According to PBEsol, Pd3Cu3Sn2 [Pmm2] has an E_f of -0.30 eV per atom.
According to PBE, ordered PbZr0.5Ti0.5O3 [No. 25] has an E_f of -2.41 eV per atom.
At the PET-OMat-S (machine-learned potential) level, Pb3Cd2S3Se2 [R3m] shows an E_f of -0.51 eV per atom.
According to PBE, ordered Hg0.5Cd0.5S0.5Se0.5 [No. 25] has an E_f of -0.39 eV per atom.
At the PET-OMAD-S (machine-learned potential) level, ZrSn2PtSe8 [No. 12] shows an E_f of -0.56 eV per atom.
At the r²SCAN level, CaZnF4 [Cmmm] (remark: doubtful: it includes the strain energy of another functional's geometry) shows an E_f of -3.36 eV per atom.
At the SevenNet-l3i5+D3(BJ) (machine-learned potential) level, silver tantalate (AgTaO3) [No. 167] shows an E_f of -2.01 eV per atom.
At the PBE+D3(BJ) level, CdZnSiO4 [Imma] (remark: doubtful: it includes the strain energy of another functional's geometry) shows an E_f of -1.71 eV per atom.
According to PBEsol, NaCuO [No. 139] has an E_f of -0.98 eV per atom.
According to SevenNet-l3i5 (machine-learned potential), ScGaAlN3 [Cmcm] has an E_f of -1.01 eV per atom.
According to revPBE, Ru3Zr2N5 [No. 166] (remark: doubtful: it includes the strain energy of another functional's geometry) has an E_f of -0.39 eV per atom.
At the r2SCAN+SOC level, TaTi3Si3Ge [Pm] (remark: doubtful: it includes the strain energy of another functional's geometry) shows an E_f of -0.43 eV per atom.
At the PBE level, Sn2SbNbO6 [No. 123] shows an E_f of -1.46 eV per atom.
According to LDA, HfSSe [No. 156] has an E_f of -1.53 eV per atom.
According to revTPSS, CoZn2O3 [No. 36] (FM) (remark: doubtful: it includes the strain energy of another functional's geometry) has an E_f of -1.12 eV per atom.
According to PBEsol, ScNaSn [No. 216] has an E_f of 0.16 eV per atom.